First-principles data

crystal	symmetry	case	theory	result
In3AlAs4	R-3m	Pb substituting for In (site 2 of 2), 1 in 12	DFT (r2SCAN)	lattice parameter a 3.954 Å; length of lattice vector c 38.92 Å; average nearest-neighbor distance at the 6-coordinate dopant site 2.910 Å; ΔV_atom/V_atom 0.854 %
AgGaTe2	I-42d	Al substituting for Ag, 10% Al	DFT (r2SCAN)	lattice parameter a 6.349 Å; length of lattice vector c 12.34 Å; average nearest-neighbor distance at the 4-coordinate dopant site 2.672 Å; ΔV_atom/V_atom 1.263 %